{"compound": "amorphous Ga-Zn-O with Ga:Zn = 1:5", "system": "Zn atom (bonded to 3 O; to 4 O without the defect; 2.76 Å from the defect) at an O vacancy holding two H (charge +2; as one H on metal and a hydroxyl; the missing O was bonded to 4 Zn; nearest metals Zn at 2.1 Å, Zn at 2.2 Å, Zn at 2.3 Å, Zn at 2.8 Å and Zn at 3.7 Å)", "method": "r²SCAN", "remark": "such values missed their lab check; a learned potential made the glass", "⁶⁷Zn quadrupole coupling constant (C_Q) [MHz]": 57.2, "electric field gradient asymmetry parameter": 0.14}
{"compound": "4H-SiC", "system": "Ti interstitial, 4H polytype, charge +2, spin 1, about C3v symmetry, nucleus: Si with 4 C at 1.78 to 2.05 Å and 1 Ti at 2.22 Å, 2.22 Å from the atom with the most spin, mean of 3 alike", "method": "DD-PBE0 on HSE06 geometries", "spin density integrated over the atom's Voronoi cell [electrons]": 0.055}
{"compound": "the reaction HF* + O* → OH* + F* on Mo(110) precovered with 6.2 O per nm²", "system": "1.12 nm² cell", "method": "RPBE//rev-vdW-DF2", "remark": "not checked against measurements", "reaction energy at infinite separation of the adsorbed species [eV]": -0.55}
{"compound": "hexagonal NiSb", "method": "RPBE", "remark": "not checked against measurements", "AFS (sum of spin-up and spin-down) [Å⁻²]": 31.4, "average Fermi velocity [×10⁵ m/s]": 7.30, "electronic density of states at the Fermi energy, N(EF) [states/(eV atom)]": 0.575}
{"compound": "low quartz (SiO2)", "system": "Cu replacing Si, charge +1, spin 2, about C2 symmetry, nucleus: O with 2 Si at 1.59 to 1.63 Å, 4.22 Å from the atom with the most spin, mean of 2 alike", "method": "r2SCAN on HSE06 geometries", "remark": "a lower, rearranged state exists", "oxygen-17 quadrupole coupling constant (QCC) [MHz]": -4.59, "spin density integrated over the atom's Voronoi cell [electrons]": 0.063}
{"compound": "wurtzite Al0.67Sc0.33N with Y on 16.7% of the cation sites", "system": "stress-free, one quasi-random Al24Sc16Y8N48 cell", "method": "LDA", "longitudinal bulk acoustic wave velocity along the c axis, open circuit [km/s]": 7.60}
{"compound": "N vacancy in a TiN(001)/amorphous HfO2/TiN(001) stack", "system": "in the electrode, 4.2 Å from interface 1, coordinated by 6 Ti, 8.6×10¹³ cm⁻²", "method": "r²SCAN", "remark": "one site in one model", "shortest Ti-Ti distance across the vacancy [Å]": 3.05}
{"compound": "freestanding (100)-oriented Hf0.5Zr0.5O2 thin film 6 cation layers thick, cut from the ferroelectric orthorhombic Pca2_1 phase", "system": "polar axis c, Hf and Zr in alternate planes, 1×2 cell, bare, doped with 2 N for O and 1 O vacancy per 51 Å² cell, dopants in the second cation layer at the face with the lower vacuum level before doping", "method": "PBEsol on r2SCAN+rVV10 geometries", "remark": "not checked against measurements", "energy of solution of nitrogen from NH3, releasing H2O [eV per N]": 2.722, "change with doping in E_vac(high) − E_vac(low), with high and low denoting the faces as ranked before doping [eV]": -0.17}